First-principles data

According to rev-vdW-DF2, the band of the O-H stretch of hydrogen-bonded OH bonded to Ga and In (one mode per cell) at the reacting site before the step O-H* + HfCl4 → O-HfCl3* + HCl on a-InGaZnO4 (6.9 OH/nm²) (cell area 1.2 nm²) (remark: one small patch, and a learned potential made the glass) has a mean bond distance of the stretching bonds of 0.995 Å. According to DFT-PBEsol, the band of the symmetric Si-C stretch of CH3 bonded to Si (one mode per cell) at the reacting site after the step SiMe3(NMe2) → SiMe3* + NMe2* on Ru(0001) with hcp-site O at one-quarter-monolayer coverage in a (2×2) arrangement (cell area 1.0 nm²) (remark: the product may have lower forms) has a mean bond distance of the stretching bonds of 1.864 Å. At the rev-vdW-DF2 level, the band of the Si-O stretch of OH bonded to Si (mixed with the motion of the slab's own bonds; the lower in wavenumber of 2 such; one mode per cell) at the reacting site before the step O-HfCl3* + MeNH2 → O-HfCl2(NHMe)* + HCl (earlier: HfCl4 binds at O-H and loses Cl as HCl) on α-cristobalite SiO2(101) with 4.9 single silanols per nm² (1.6 nm² cell) shows a mean bond distance of the stretching bonds of 1.647 Å. According to DFT-PBEsol, the band of the symmetric C-H stretch of CH3 bonded to Si (mixed with the symmetric C-H stretch of CH3 bonded to Ga; one mode per cell) at the reacting site after the step Ga(CH3)3(g) → Ga(CH3)2* + CH3* (at two bonded surface atoms (bare Si and bare Si)) on otherwise H-terminated Si(110) (cell area 1.3 nm²) (remark: the product may have lower forms) has a mean bond distance of the stretching bonds of 1.104 Å. At the rev-vdW-DF2 level, the band of the Al-O stretch of O bonded to Al and Hf (one mode per cell) at the reacting site after the step HfCl3* → HfCl2* + Cl* (earlier: HfCl4 dissociates at its bond to Cl) on Al2O3(0001) (α phase, bare surface) (cell area 1.4 nm²) (remark: other bonds also changed, which the equation doesn't show; the product may have lower forms) shows a mean bond distance of the stretching bonds of 1.762 Å. At the rev-vdW-DF2 level, the band of the Si-N stretch of NH2 bonded to Si (3 modes per cell) at the reacting site before the step N-H* + Si(nPr)Cl3 → N-Si(nPr)Cl2* + HCl on β-Si3N4(0001) with 6.0 NH2 and 6.0 NH per nm² (1.5 nm² cell) shows a mean bond distance of the stretching bonds of 1.741 Å. At the r2SCAN+rVV10 level, the band of the C-C stretch of CH bonded to two C and Ru (mixed with the bend of CH bonded to two C and Ru; the higher in wavenumber of 2 such; 2 modes per cell) at the reacting site after the step RuCp2 → Ru(C5H5)* + C5H5* on uncovered (110) face of molybdenum (cell area 1.1 nm²) (remark: the product may have lower forms) shows a mean bond distance of the stretching bonds of 1.424 Å, a k_∥ (Cartesian, interatomic, along the bond) of 28.0 eV/Å² and a contribution of the assigned motion to the band of 79 %. According to rev-vdW-DF2, the band of the W-Cl stretch of Cl bonded to Rh and W (mixed with the Rh-Cl stretch of Cl bonded to Rh and W; one mode per cell) at the reacting site after the step WCl5 → WCl4* + Cl* on uncovered (111) face of rhodium (cell area 1.0 nm²) (remark: the product may have lower forms) has a mean bond distance of the stretching bonds of 2.394 Å. At the rev-vdW-DF2 level, the band of the Hf-Cl stretch of Cl bonded to Hf (the higher in wavenumber of 2 such; one mode per cell) at the reacting site after the step N-H* + HfCl4 → N-HfCl3* + HCl on monoclinic HfO2(001) after amination, bearing bridging NH2 at 3.8 nm⁻² and bridging OH at 3.8 nm⁻² (cell area 1.1 nm²) (remark: the product may have lower forms) shows a mean bond distance of the stretching bonds of 2.353 Å. At the r2SCAN+rVV10 level, the band of the symmetric C-H stretch of CH3 bonded to Si (one mode per cell) at the reacting site after the step SiH3CH3(g) → SiH2CH3* + H* (at the two atoms of one dimer (bare Ge and bare Ge)) on clean Ge(001)-(2×1) surface (cell area 2.6 nm²) (remark: the product may have lower forms) shows a mean bond distance of the stretching bonds of 1.094 Å and a k_∥ (Cartesian, interatomic, along the bond) of 30.1 eV/Å². At the r2SCAN+rVV10 level, the band of the Hf-Cl stretch of Cl bonded to Hf (one mode per cell) at the reacting site after the step HfCl4 → HfCl3* + Cl* on bare InP(110) (1.5 nm² cell) (remark: the product may have lower forms) shows a mean bond distance of the stretching bonds of 2.284 Å.